Calculated properties

According to r2SCAN+rVV10, the reaction As-Se + NH3 → As-NH2 + H-Se of one molecule with one As-Se bond in amorphous As2Se3 (at one 2.5 Å bond picked as typical, with the attacked As bonded to 3 Se, and the leaving Se to 2 As at an angle of 88° to the bond, with the molecule beside it, before it reacts) (remark: a learned potential made the glass) has a separation between the As under attack and the departing Se of 2.40 angstrom, a distance between the attacked As and the N of the molecule of 2.05 angstrom, a separation between the incoming molecule's N and the transferred H of 1.03 angstrom and a d(Se_leaving–H_transferred) of 3.30 angstrom.